Computed values

| Compound | System | Method | Remark | Result |
|---|---|---|---|---|
| cerium-doped HfO2, monoclinic P21/c polymorph, 6.25% cation-site doping | epitaxial constraint: polar phase (001), biaxial strain +2%, orientation of lowest energy for this phase, 1 SQS, Hf30Ce2O64 | PBEsol | not checked against measurements | mean static dielectric constant at fixed strain 19.1; static permittivity normal to the film at fixed strain, with its long axis in the film's plane and its twofold axis in the film's plane 21.8; average ion-clamped dielectric constant ε∞ 5.09; lowest principal clamped static permittivity ε^S 16.2; intermediate principal static dielectric constant (strain-clamped) 19.3; maximum principal value of the clamped static dielectric tensor (constant strain) 21.9 |
| rock-salt polymorph of MgO | (001) film at 0% biaxial strain, space group Fm-3m, pseudocubic axes a ≤ b, single domain at 0 K and fixed strain | PBEsol | not checked against measurements; r2SCAN+rVV10 misses the rise in permittivity seen in real (Be,Mg)O films | average static permittivity ⟨εs⟩ 10.1; through-thickness static relative permittivity 10.1; static relative permittivity along the a axis 10.1; static εr along b 10.1; static εr along c 10.1 |
| tetragonal (P42/nmc) Hf0.5Zr0.5O2:Y with Y at a cation-site fraction of 6.25% and compensating V_O at an O-site fraction of 1.56% | epitaxial constraint: polar phase (001), biaxial strain -2%, orientation of lowest energy for this phase, 1 SQS, Hf15Zr15Y2O63 | LDA | the same calculation in r2SCAN+rVV10 missed its lab check | mean static dielectric constant at fixed strain 33.6; static permittivity normal to the film at fixed strain, with its fourfold axis in the film's plane 39.0; lowest principal clamped static permittivity ε^S 22.6; intermediate principal static dielectric constant (strain-clamped) 37.6; maximum principal value of the clamped static dielectric tensor (constant strain) 40.6 |
| cation–anion co-doped tetragonal ZrO2 (P42/nmc) with La on 6.25% of cation sites and H on 3.12% of anion sites | fully relaxed, single Zr30La2O62H2 SQS | HSE06 | the same calculation in r2SCAN+rVV10 missed its lab check | mean static dielectric constant at fixed strain 58.0; lowest principal clamped static permittivity ε^S 20.9; intermediate principal static dielectric constant (strain-clamped) 67.8; maximum principal value of the clamped static dielectric tensor (constant strain) 85.3 |
| tetragonal (P42/nmc) HfO2 with Gd on 6.25% of the cation sites and Nb on 6.25% of the cation sites | stress-free, one quasi-random Hf28Gd2Nb2O64 cell | PBEsol | the same calculation in r2SCAN+rVV10 missed its lab check; the tetragonal cell is distorted, and is tetragonal only on average; linear only in small fields | mean static dielectric constant at fixed strain 40.5; lowest principal clamped static permittivity ε^S 21.8; intermediate principal static dielectric constant (strain-clamped) 48.4; maximum principal value of the clamped static dielectric tensor (constant strain) 51.3 |
| polar orthorhombic (Pca21) Hf0.5Zr0.5O2 with Sc on 3.12% of the cation sites and Ta on 3.12% of the cation sites | stress-free, one quasi-random Hf15Zr15ScTaO64 cell | r2SCAN | - | mean static dielectric constant at fixed strain 23.9; clamped static relative permittivity along a (long axis) 20.8; strain-clamped static dielectric constant εbb 26.0; low-frequency dielectric constant along [001], the polar axis, at constant strain 24.9 |
| TiO2 in the anatase structure with Ti-site substitution of 3 Hf per 8 f.u. | one special quasirandom structure, stress-free, space group P2, ideal anatase axes ordered a ≤ b, monodomain, fixed strain, T = 0 K | LDA | the same calculation in r2SCAN+rVV10 missed its lab check | average static permittivity ⟨εs⟩ 55.1; static relative permittivity along the a axis 72.3; static εr along b 72.3; static εr along c 20.8 |
| anatase polymorph of TiO2 with 4 Ga and 4 Ta incorporated substitutionally at Ti sites for every 8 formula units | lowest-energy configuration found, relaxed to zero stress, space group P2/c, parent anatase axes with a ≤ b, single domain at 0 K and constant strain | LDA | the same calculation in r2SCAN+rVV10 missed its lab check | average static permittivity ⟨εs⟩ 14.3; static relative permittivity along the a axis 14.5; static εr along b 14.5; static εr along c 13.7 |
| perovskite SrTiO3:Ce (1 Ce_Ti per 4 f.u.) | stress-free, space group P1, pseudocubic axes a ≤ b ≤ c, single domain at 0 K and fixed strain | PBEsol | the same calculation in r2SCAN+rVV10 missed its lab check; the cell is polar, so this may be a frozen ferroelectric's response; omits the quantum motion that keeps real SrTiO3 non-polar | average static permittivity ⟨εs⟩ 43.6; static relative permittivity along the a axis 48.8; static εr along b 50.5; static εr along c 31.3 |
| polar orthorhombic HfO2 (Pca21) with clustered Ce dopants on 12.5% of the cation sites | fully relaxed Hf28Ce4O64 supercell | HSE06 | - | mean static dielectric constant at fixed strain 23.4; clamped static relative permittivity along a (long axis) 20.3; strain-clamped static dielectric constant εbb 24.9; low-frequency dielectric constant along [001], the polar axis, at constant strain 25.1 |
| Al,Ce-codoped polar orthorhombic (Pca2_1) Hf0.5Zr0.5O2 with Al on 12.5% and Ce on 6.25% of the cation sites and compensating vacancies on 3.12% of the O sites | fully relaxed, single Hf13Zr13Al4Ce2O62 SQS | HSE06 | the polar phase is strongly distorted | mean static dielectric constant at fixed strain 28.3; clamped static relative permittivity along a (long axis) 21.3; strain-clamped static dielectric constant εbb 27.6; low-frequency dielectric constant along [001], the polar axis, at constant strain 35.8 |
| P21/c monoclinic phase of ZrO2 with Al dopants on 6.25% of cation sites and Ta co-dopants on 6.25% | epitaxial constraint: polar phase (001), biaxial strain 0%, orientation of lowest energy for this phase, 1 SQS, Zr28Al2Ta2O64 | LDA | not checked against measurements | mean static dielectric constant at fixed strain 20.1; strain-clamped static relative permittivity normal to the film, longest cell axis out of plane and unique twofold axis in plane 16.5; average ion-clamped dielectric constant ε∞ 5.30; lowest principal clamped static permittivity ε^S 16.4; intermediate principal static dielectric constant (strain-clamped) 21.6; maximum principal value of the clamped static dielectric tensor (constant strain) 22.2 |
| HfO2:Al (Pca2₁, 6.25% cation-site substitution, 1.56% of O sites vacant for charge balance) | (111) film, εxx = εyy = -1%, single SQS cell (Hf30Al2O63) | r2SCAN | not checked against measurements | mean static dielectric constant at fixed strain 23.6; κ along the surface normal of the film (static, fixed strain) 24.7; average ion-clamped dielectric constant ε∞ 4.61; clamped static relative permittivity along a (long axis) 18.9; strain-clamped static dielectric constant εbb 23.6; low-frequency dielectric constant along [001], the polar axis, at constant strain 28.3 |
| anatase TiO2 with 1 Sc for Ti and 1 interstitial H in 16 formula units | lowest arrangement found, stress-free, space group Pm, the ideal anatase cell's axes a ≤ b, single domain at 0 K and fixed strain | r2SCAN+rVV10 with PBEsol's Born charges and ε∞ | this method missed its lab check | average static permittivity ⟨εs⟩ 46.9; static relative permittivity along the a axis 61.9; static εr along b 53.4; static εr along c 25.6 |
| tetragonal (P42/nmc) ZrO2:Ga with Ga at a cation-site fraction of 6.25% and compensating V_O at an O-site fraction of 1.56% | epitaxial constraint: polar phase (111), biaxial strain +2%, orientation of lowest energy for this phase, 1 SQS, Zr30Ga2O63 | r2SCAN | the same calculation in r2SCAN+rVV10 missed its lab check; the tetragonal cell is distorted, and is tetragonal only on average; linear only in small fields | mean static dielectric constant at fixed strain 43.7; strain-clamped static relative permittivity normal to the film, c axis at about 55° to the normal 34.8; lowest principal clamped static permittivity ε^S 19.1; intermediate principal static dielectric constant (strain-clamped) 45.3; maximum principal value of the clamped static dielectric tensor (constant strain) 66.8 |
| Al,Sc-codoped polar orthorhombic (Pca2_1) Hf0.5Zr0.5O2 with Al on 3.12% and Sc on 3.12% of the cation sites and compensating vacancies on 1.56% of the O sites | fully relaxed, single Hf15Zr15AlScO63 SQS | LDA | - | mean static dielectric constant at fixed strain 23.0; clamped static relative permittivity along a (long axis) 19.5; strain-clamped static dielectric constant εbb 24.7; low-frequency dielectric constant along [001], the polar axis, at constant strain 24.8 |
| monoclinic (P21/c) ZrO2 with Si on 12.5% of the cation sites, with the dopants clustered on neighbouring sites | stress-free, Zr28Si4O64 cell | r2SCAN+rVV10 | the monoclinic phase is strongly distorted | mean static dielectric constant at fixed strain 19.4; lowest principal clamped static permittivity ε^S 16.5; intermediate principal static dielectric constant (strain-clamped) 18.6; maximum principal value of the clamped static dielectric tensor (constant strain) 23.2 |
| a (001) superlattice of rock-salt MgO and BeO | 7 and 1 cation planes in turn, stress-free, space group P21, pseudocubic axes a ≤ b, single domain at 0 K and fixed strain | r2SCAN+rVV10 with PBEsol's Born charges and ε∞ | not checked against measurements; functionals give different space groups; r2SCAN+rVV10 misses the rise in permittivity seen in real (Be,Mg)O films | average static permittivity ⟨εs⟩ 9.84; static permittivity ε⊥ perpendicular to the layers 10.9; static relative permittivity along the a axis 9.23; static εr along b 9.42; static εr along c 10.9 |
| tetragonal Hf0.5Zr0.5O2:Ga,Nb (P42/nmc, 12.5% Ga and 12.5% Nb relative to all cations) | fully relaxed, single Hf12Zr12Ga4Nb4O64 SQS | r2SCAN | the same calculation in r2SCAN+rVV10 missed its lab check; the tetragonal cell is distorted, and is tetragonal only on average | mean static dielectric constant at fixed strain 41.7; lowest principal clamped static permittivity ε^S 18.5; intermediate principal static dielectric constant (strain-clamped) 47.6; maximum principal value of the clamped static dielectric tensor (constant strain) 59.1 |
| HfO2:Ca (Pca2₁, 3.12% cation-site substitution, 1.56% of O sites vacant for charge balance) | (001) film, εxx = εyy = -3%, single SQS cell (Hf31CaO63) | LDA | not checked against measurements | mean static dielectric constant at fixed strain 19.6; κ along the surface normal of the film (static, fixed strain) 21.1; average ion-clamped dielectric constant ε∞ 5.13; clamped static relative permittivity along a (long axis) 17.3; strain-clamped static dielectric constant εbb 20.3; low-frequency dielectric constant along [001], the polar axis, at constant strain 21.1 |
| Ti-doped polar orthorhombic Hf0.5Zr0.5O2 (Pca2₁) with Ti on 6.25% of cation sites | (111) film, εxx = εyy = +3%, single SQS cell (Hf15Zr15Ti2O64) | r2SCAN+rVV10 | not checked against measurements; linear only in small fields | mean static dielectric constant at fixed strain 35.6; κ along the surface normal of the film (static, fixed strain) 35.9; clamped static relative permittivity along a (long axis) 22.5; strain-clamped static dielectric constant εbb 34.1; low-frequency dielectric constant along [001], the polar axis, at constant strain 50.1 |
| monoclinic HfO2, space group P21/c, doped with indium (6.25% of cation sites) and containing 1.56% compensating oxygen vacancies | epitaxial constraint: polar phase (001), biaxial strain -2%, orientation of lowest energy for this phase, 1 SQS, Hf30In2O63 | LDA | not checked against measurements | mean static dielectric constant at fixed strain 16.5; strain-clamped static relative permittivity normal to the film, longest cell axis out of plane and unique twofold axis in plane 14.3; average ion-clamped dielectric constant ε∞ 4.98; lowest principal clamped static permittivity ε^S 14.0; intermediate principal static dielectric constant (strain-clamped) 17.3; maximum principal value of the clamped static dielectric tensor (constant strain) 18.2 |
| tetragonal (P42/nmc) Hf0.5Zr0.5O2 with La on 6.25% of the cation sites and Ta on 6.25% of the cation sites | clamped to the polar phase's (001) plane at 0% biaxial strain, in its own lowest orientation, one quasi-random Hf14Zr14La2Ta2O64 cell | r2SCAN+rVV10 | this method missed its lab check; the tetragonal cell is distorted, and is tetragonal only on average | mean static dielectric constant at fixed strain 55.9; static permittivity normal to the film at fixed strain, with its fourfold axis in the film's plane 68.7; lowest principal clamped static permittivity ε^S 20.5; intermediate principal static dielectric constant (strain-clamped) 61.3; maximum principal value of the clamped static dielectric tensor (constant strain) 85.9 |
| ZrO2:Be (Pca2₁, 6.25% cation-site substitution, 3.12% of O sites vacant for charge balance) | fully relaxed, single Zr30Be2O62 SQS | r2SCAN | - | mean static dielectric constant at fixed strain 23.9; clamped static relative permittivity along a (long axis) 20.7; strain-clamped static dielectric constant εbb 25.2; low-frequency dielectric constant along [001], the polar axis, at constant strain 25.6 |